We ran harmonic phonons in HSE06 (as a correction to r²SCAN's) on MgTeO4 (P21/c) (element: O) and found that its HSE06 rms displacement of O along one axis at 0 K is 0.0526 Å and its HSE06 rms displacement of O along one axis at 298 K is 0.072 Å.
We ran harmonic phonons in HSE06 (as a correction to r²SCAN's) on ordered Mg$_{0.2}$Zn$_{0.8}$O (C2/m) (element: O) and found that its HSE06 rms displacement of O along one axis at 0 K is 0.0552 Å and its HSE06 rms displacement of O along one axis at 298 K is 0.074 Å.
We ran harmonic phonons in HSE06 (as a correction to r²SCAN's) on MgHfO3 (R-3) (element: O) and found that its HSE06 rms displacement of O along one axis at 0 K is 0.0525 Å and its HSE06 rms displacement of O along one axis at 298 K is 0.072 Å.
When pseudobrookite Sc$_2$TiO$_5$ (element: O) is calculated with harmonic phonons in HSE06 (as a correction to r²SCAN's), the HSE06 rms displacement of O along one axis at 0 K is 0.0555 Å and the HSE06 rms displacement of O along one axis at 298 K is 0.079 Å.